Simulation summary

LAK on r2SCAN geometries predicts that an In atom (neighbours O at 2.17, 2.18, 2.20 and 2.30 Å; nearest metal Zn at 3.07 Å; 5.39 Å from the defect) with the most spin in its sphere at an O vacancy (charge +1; the missing O was bonded to 1 In, 1 Ga and 2 Zn; nearest metals Ga at 2.0 Å, In at 2.1 Å, Zn at 2.7 Å, Zn at 2.8 Å and In at 3.3 Å) in amorphous InGaZnO4 of low density (4.75 g/cm³) (remark: a learned potential made the glass; this form is never the stable one in HSE06) has a s-orbital spin population in the atom's PAW sphere of 0.119 electrons, a p-orbital spin population in the atom's PAW sphere of 0.047 electrons and an on-site d spin population (PAW sphere) of 0.005 electrons.
r2SCAN gives a Ga atom (neighbours O at 1.83, 1.94, 1.94, 1.95 and 2.07 Å; nearest metal Ga at 3.16 Å; 5.96 Å from the defect) at an O vacancy holding one H (charge 0; as H on metal; the missing O was bonded to 3 Ga; nearest metals Ga at 1.5 Å, Ga at 2.9 Å, Ga at 3.1 Å, Ga at 3.2 Å and Ga at 3.3 Å) in amorphous gallium zinc oxide with an atomic Ga:Zn ratio of 5:1 (remark: a learned potential made the glass; this form is never the stable one in HSE06) a s-orbital spin population in the atom's PAW sphere of 0.004 electrons, a p-orbital spin population in the atom's PAW sphere of 0.004 electrons and an on-site d spin population (PAW sphere) of 0.002 electrons.
HSE06 on r2SCAN geometries predicts that an H atom (neighbours Zn at 1.69 Å (which has 3 O), Ga at 1.70 Å (3 O); nearest O at 2.59 and 2.82 Å) at an O vacancy holding one H (charge 0; as H on metal; the missing O was bonded to 2 Ga and 2 Zn; nearest metals Zn at 1.8 Å, Ga at 2.1 Å, Zn at 2.6 Å, Ga at 2.8 Å and Zn at 3.1 Å) in amorphous Ga-Zn oxide (Ga:Zn = 1:1) (remark: a learned potential made the glass; it may ionize in a larger cell; this form is never the stable one in HSE06) has a s-orbital spin population in the atom's PAW sphere of 0.002 electrons.
LAK on r2SCAN geometries predicts that an In atom (neighbours O at 2.04, 2.08, 2.14, 2.20 and 2.27 Å; nearest metal Zn at 3.19 Å; 5.29 Å from the defect) at an O vacancy (charge +1; the missing O was bonded to 2 In and 2 Zn; nearest metals Zn at 2.1 Å, In at 2.1 Å, Zn at 2.2 Å, In at 2.3 Å and Ga at 3.7 Å) in a-InGaZnO (In:Ga:Zn = 5:1:6) (remark: a learned potential made the glass; the structure isn't a minimum in HSE06; it may ionize in a larger cell; this form is never the stable one in HSE06) has a s-orbital spin population in the atom's PAW sphere of 0.003 electrons, a p-orbital spin population in the atom's PAW sphere of 0.001 electrons and an on-site d spin population (PAW sphere) of 0.000 electrons.
LAK on r2SCAN geometries predicts that a Zn atom (neighbours O at 1.93, 2.07 and 2.17 Å; H at 1.59 Å; nearest metal Ga at 2.72 Å; 1.59 Å from the defect) at an O vacancy with one H 2.3 Å away (charge 0; as H on metal; the missing O was bonded to 1 Ga and 2 Zn; the metals nearest to the vacant site are Ga at 1.7 Å, Zn at 1.8 Å, Zn at 2.2 Å, Zn at 2.6 Å and Ga at 3.2 Å) in a-InGaZnO (In:Ga:Zn = 1:3:6) (remark: a learned potential made the glass; this form is never the stable one in HSE06) has a s-orbital spin population in the atom's PAW sphere of -0.008 electrons, a p-orbital spin population in the atom's PAW sphere of 0.016 electrons and an on-site d spin population (PAW sphere) of 0.030 electrons.
r2SCAN predicts that an In atom (neighbours O at 2.04, 2.09, 2.09 and 2.20 Å; H at 2.08 Å; nearest metal In at 3.16 Å; 2.08 Å from the defect) at an O vacancy holding one H (charge 0; as H on metal; the missing O was bonded to 3 In; nearest metals In at 2.0 Å, In at 2.1 Å, Ga at 2.4 Å, In at 2.6 Å and Ga at 3.1 Å) in a-InGaZnO (In:Ga:Zn = 2:3:1) (remark: a learned potential made the glass; it may ionize in a larger cell; this form is never the stable one in HSE06) has a s-orbital spin population in the atom's PAW sphere of 0.003 electrons, a p-orbital spin population in the atom's PAW sphere of 0.002 electrons and an on-site d spin population (PAW sphere) of 0.001 electrons.
HSE06 on r2SCAN geometries gives a Zn atom (neighbours O at 1.94, 1.96, 2.05 and 2.14 Å; nearest metal Ga at 2.89 Å; 5.11 Å from the defect) at an O vacancy with one H 2.9 Å away (charge 0; as H on metal; the missing O was bonded to 1 Ga and 3 Zn; the metals nearest to the vacant site are Zn at 1.7 Å, Zn at 1.9 Å, Ga at 3.4 Å, Zn at 3.4 Å and Ga at 3.6 Å) in amorphous gallium zinc oxide with an atomic Ga:Zn ratio of 1:2 (remark: a learned potential made the glass; this form is never the stable one in HSE06) a s-orbital spin population in the atom's PAW sphere of 0.002 electrons, a p-orbital spin population in the atom's PAW sphere of 0.001 electrons and an on-site d spin population (PAW sphere) of 0.000 electrons.